First-principles data

NaLi7Se4 in P-43m
functional: r2SCAN
energy relative to the composition-weighted average of Li2Se and Na2Se in their Fm-3m forms: 23.91 meV/atom